DFT results

COH* → CO* + H* on N/Ti-terminated TiN(100) by RPBE//rev-vdW-DF2 -> transition-state energy relative to the adsorbed reactant 0.91 eV
gaseous Si(CH2SiMe3)Cl3⁻, doublet, anion of: trichloro(trimethylsilylmethyl)silane by ωB97X-D3(BJ) -> lowest Hirshfeld spin population on a single Cl atom 0.06, most positive spin population of an individual chlorine atom from Hirshfeld analysis 0.17
bare Cu(111), reaction C4H9S* + H2O → BuSH + OH* at a full inhibitor layer of butanethiol (bound by BuSH → C4H9S* + ½ H2; 6.1 per nm²), 1.48 nm² cell, gas at 10 Pa by transition-state theory on rev-vdW-DF2//r2SCAN+rVV10 (remark: r2SCAN+rVV10 missed its lab check on layers' densities and losses; a higher saddle may lie on the way) -> lg(r_net / s⁻¹) per site, competing pathways excluded, T = 150 °C -11.5, lg(r_net / s⁻¹) per site, competing pathways excluded, T = 250 °C -8.4, lg(r_net / s⁻¹) per site, competing pathways excluded, T = 350 °C -6.8, lg(r_net / s⁻¹) per site, competing pathways excluded, T = 450 °C -5.7
Hf(NEtMe)4 adsorbed on bare Si(100), with buckled dimers (p(2×2)), coverage 0.42 per nm², intact by ωB97M-V//r2SCAN+rVV10 (remark: the same calculation in r2SCAN+rVV10 missed its lab check) -> E_slab+ads − E_slab − E_ads,free -4.58 eV
wurtzite AlN with P replacing N at the 180° domain wall on (213̄0), IDB* domain wall, kink-to-kink distance 2½ cells, step carried by the kinks already present, charge state q = 0, planar defect density of 1 per 82 Å² of wall by r2SCAN+rVV10 (remark: not checked against measurements) -> activation energy for the domain wall to step through the defect (easier direction) 0.834 eV, activation energy for the domain wall to step through the defect (harder direction) 0.848 eV, overall energy barrier for the domain wall to pass the defect, easier direction 1.256 eV, overall DW propagation barrier across the defect site (harder direction) 1.298 eV, Eb of the pristine domain wall (same wall area) 1.025 eV
Cl adatom defect on a suspended 1T-ZrSe₂ monolayer by hybrid DFT (HSE06) (remark: a carrier spreads over the cell; such sites, shapes and spins missed their lab check) -> μ_spin, net, at charge 0 1 μB, Cl–Zr bond length to the nearest neighbor (q = 0) 2.43 Å, vertical distance of Cl above the outermost atomic plane, charge 0 1.72 Å, net atomic charge of Cl from Bader analysis, charge state 0 -0.61 e
gas-phase reaction WEt6 + H2O → WEt5(OH) + C2H6 by transition-state theory on ωB97M(2)//PBE0-D3(BJ) (remark: not checked against measurements; the barrier from the reactants' complex may be much higher) -> log10 of the reaction frequency per molecule (s⁻¹) in 100 Pa of co-reactant at 200 °C -4.9, log10 of the reaction frequency per molecule (s⁻¹) in 100 Pa of co-reactant at 300 °C -3.7, log10 of the reaction frequency per molecule (s⁻¹) in 100 Pa of co-reactant at 400 °C -2.8
SiHI₃* → SiHI₂* + I* on Co/Si-terminated CoSi(100) by RPBE//rev-vdW-DF2 (remark: not checked against measurements; an adsorbate has partly split) -> reaction energy with each species adsorbed separately -0.60 eV
OH-terminated α-cristobalite SiO₂(101) bearing 4.9 single Si–OH groups per square nanometer, surface O atom (bonded to H, and to Si of the adsorbate; accepting an H bond from O, donating an H bond to O; 0.9 Å above the adsorbate-free surface's top heavy atom) beside reacted SiH2 (turned into H3OSi (with OH from the slab, on Si)), 0.61 nm⁻² coverage by r2SCAN on r2SCAN+rVV10 geometries (remark: other products may be lower) -> initial-state Bader charge of O (no core hole) -1.48 e, Q_Bader of O (final state, incl. core-hole charge) -0.88 e
ordered Hf₀.₅Zr₀.₅O₂ (space group P1̄, triclinic), Au_Hf defect, atomically ordered alloy by DD-RSH-CAM -> PL FWHM (300 K, hole capture, initial charge -2) 0.77 eV
zero-bias MIM junction of FE Hf₀.₅Zr₀.₅O₂(111) (Pca2_1) with Ru(0001) on both sides, 6 cation planes thick, ordered alloy, hcp Ru strained to fit the film, abrupt single-domain model, polarization counted from cubic fluorite, polarized from bottom to top, with one added H atom in the bottom electrode, one per 45 Å², neutral cell, planes counted from the interface that the polarization points away from by r2SCAN+rVV10 (remark: not checked against measurements) -> DOS(EF) of cation plane 1 0.071 per eV per cation, DOS(EF) of cation plane 2 0.0042 per eV per cation, DOS(EF) of cation plane 3 0.00021 per eV per cation, DOS(EF) of cation plane 4 0.00035 per eV per cation, DOS(EF) of cation plane 5 0.0063 per eV per cation, DOS(EF) of cation plane 6 0.12 per eV per cation
am-InGaZnO₄, Zn atom (bonded to 4 O at 1.89 to 1.95 Å), no defects, quench #1 by LAK on r2SCAN geometries (remark: such values missed their lab check; a learned potential made the glass) -> ⁶⁷Zn quadrupole coupling constant (C_Q) -11.9 MHz
polar orthorhombic HfO₂ (space group Pca2₁, orthorhombic), Si_O defect, site 4a, local environment Hf: 3, O: 1, mean bond length at the site 2.21 Å by r2SCAN with HSE06 band edges (remark: the host's gap may be too narrow) -> ε(0/−2) − Ev 4.59 eV, Ec − ε(0/−2) 1.49 eV
Si2N2O (space group Cmc21), O on N's site, charge -2, spin 1/2, about C1 symmetry by DD-PBE0 on HSE06 geometries (remark: this charge is never the stable one) -> total spin population on the N atoms 0.17 electrons, total spin population on the O atoms 0.13 electrons, total spin population on the Si atoms 0.69 electrons
MFM capacitor at 0 V (ferroelectric: Pca21 ZrO₂ (111), both electrodes: Rh (111)), 6 cation layers thick, fcc Rh strained to match the film, abrupt interfaces, single domain, polarization referenced to cubic fluorite by TASK on r2SCAN+rVV10 geometries (remark: not checked against measurements) -> E⊥ in the film (normal to the film plane, negative if opposing P) 0.9 MV/cm
O adatom on the Ru(101̄5) surface with an initial O areal density of 5.9 nm⁻², in-plane cell area 1.69 nm² by rev-vdW-DF2 (remark: the search may have missed a lower arrangement of the layer) -> net charge of the adsorbed species by Bader analysis -0.80 e, ΔΦ (after minus before adsorption) 0.06 eV, maximum harmonic vibrational wavenumber of the adsorbate 513 cm-1
the reaction BHF* → BH* + F* on Ir(211) by optB88-vdW//rev-vdW-DF2 (remark: not checked against measurements) -> reaction energy with each species adsorbed separately -0.05 eV
amorphous AlF3, reaction Al(CH3)2* + F* + CH4(g) → Al(CH3)3* + HF(g) at a top Al atom (originally bonded to 5 F), 1.39 nm² cell by RPBE//r2SCAN+rVV10 (remark: not checked against measurements; a state may be metastable; one site of one small amorphous model) -> ΔE of ligand uptake 2.98 eV
H atom loss from gaseous SiH₂Br₂ to form SiHBr₂ by PBE0-D3(BJ)//ωB97X-D3(BJ) (remark: not checked against measurements) -> bond dissociation energy at 0 K 3.58 eV
SiHCl₃ adsorbed on the Si-terminated TaSi₂(101̄2) surface by RPBE//rev-vdW-DF2 (remark: the same calculation in rev-vdW-DF2 missed its lab check; some starts fell apart, so it may be short-lived) -> chemisorption or physisorption energy (negative if bound) 0.22 eV, formation energy (gas-phase references: HCl, SiH₄, H₂) -1.92 eV
clean (110) facet of Mo, Mo(CO)6 adsorbed on a full inhibitor layer of benzotriazole (bound by benzotriazole → C6H5N3*; 2.0 per nm²), less one molecule per cell,, A = 1.54 nm² per cell by optB88-vdW//r2SCAN+rVV10 (remark: not checked against measurements; the adsorbed molecule has taken so much charge that it has all but reacted) -> E_ads of the molecule (negative = bound) -4.56 eV
wurtzite GaN (space group P6₃mc, hexagonal), Mn_Ga defect, charge 0, spin 2, about C3v symmetry, nucleus: Ga with 4 N at 1.94 to 1.97 Å, 3.17 Å from the atom with the most spin, mean of 3 alike by r2SCAN on HSE06 geometries (remark: the isotropic part lacks core polarization; in a test radical the isotropic part was over 25% off the all-electron value) -> Fermi contact term for ⁶⁹Ga 22.1 MHz, dipolar hyperfine coupling T(⁶⁹Ga) (A∥ = A_iso + 2T) 1.25 MHz
gas-phase reaction MoHCp(CO)3 → MoH(CO)3 + Cp by optB88-vdW//PBE0-D3(BJ) (remark: not checked against measurements) -> ΔHr(T = 298 K) 458.6 kJ/mol
interstitial O in amorphous In-Ga-Zn oxide (In:Ga:Zn = 10:1:1), at a site where it rests at charge 0 as a peroxide ion, with O bonded to Zn at 2.10 Å, In at 2.28 Å, and O bonded to In at 2.18 Å, In at 2.19 Å, In at 2.37 Å, Fermi level at the conduction band minimum, against ½O2 by DFT (r2SCAN) (remark: a learned potential made the glass; not checked against measurements, and a related check on crystals missed; one site in one model; includes a lasting rearrangement of the glass) -> formation energy at charge -2 0.23 eV
Ta (space group Im-3m), under a constant hydrostatic tension of 2 GPa, in shear on (112) along [-1-11], other stresses relaxed, stress and strain counted from the hydrostatic state by RPBE (remark: not checked against measurements; in r2SCAN an instability sets in before the peak) -> ideal shear strength (first maximum of the true stress) 5.76 GPa, engineering shear strain γ at the ideal shear strength 19.1 %
gas-phase dissociation CH2ClCH2Cl⁺ → CH2Cl⁺ + CH2Cl, parent molecule: 1,2-dichloroethane by ωB97M-V//ωB97X-D3(BJ) (remark: not checked against measurements) -> 0 K dissociation energy 1.80 eV
single Te atom adsorbed on a suspended 2H-WTe₂ monolayer by dielectric-dependent range-separated hybrid r2SCAN (remark: the defect holds the carrier little better than the perfect sheet does; a charge is only barely stable; such values missed their lab check) -> ε(0/−1) − Ev 1.81 eV, Ec − ε(0/−1) 0.09 eV, CTL (0/-1) w.r.t. vacuum -3.39 eV
the aqueous cleavage of the P-O bond of PO(OH)2-OPO(OH)2 (a cluster model of phosphosilicate glass) by water (helped by H3PO4), 3 further explicit waters, etchant at 1 mol/L, direct path with no adduct by r2SCAN-D4/SMD//B3LYP-D4 (remark: this method missed its lab check) -> Gibbs free energy of the reactant complex relative to the separated reactants at 25 °C -54.4 kJ/mol, ΔGTS vs. isolated reactants (P–O formation + P–O scission + 2 H transfers, T = 25 °C) 56.9 kJ/mol, Gibbs free energy change from the separated reactants to the product complex at 25 °C -78.9 kJ/mol
elementary step *HCO → *CO + *H on the Ni/Si-terminated (010) facet of NiSi in the cell setting with b < a < c by rev-vdW-DF2 -> d(C–H) at the transition state for the bond being cleaved 2.00 Å, modulus of the imaginary harmonic frequency of the transition structure on a rigid slab 252 cm-1, net charge on the adsorbate at the saddle point (Bader partitioning) -1.70 e, zero-point vibrational energy correction to the forward reaction barrier -0.15 eV
intermediate in the gas-phase exchange of ligands between BCl₃ and AlI₃ to give BCl₂I and AlClI₂, singlet spin state, old bonds retained alongside the new by PW6B95-D3(BJ)//ωB97X-D3(BJ) (remark: not checked against measurements) -> H(298 K) − ΣH(free reactants, 298 K) -15.9 kJ/mol
AlHI* → AlI* + H* on Al/Ni-terminated NiAl(110) by rev-vdW-DF2 (remark: this method puts whole depositions too far uphill) -> reaction energy with each species adsorbed separately -0.17 eV
amorphous 1:4:1 indium-gallium-zinc oxide, O atom (bonded to 1 In and 2 Ga at 1.81 to 2.15 Å), no defects, quench #1 by HSE06 on r2SCAN geometries (remark: such values missed their lab check; a learned potential made the glass) -> ¹⁷O quadrupolar coupling constant C_Q 5.35 MHz